{"compound": "tetragonal lanthanum vanadium phosphide LaVP2", "space_group": "P4/nmm", "method": "r2SCAN+rVV10", "E_form [eV per atom]": -1.2}
{"compound": "cubic intermetallic Na3Sn", "space_group": "Fm-3m", "method": "r2SCAN", "E_form [eV per atom]": -0.2}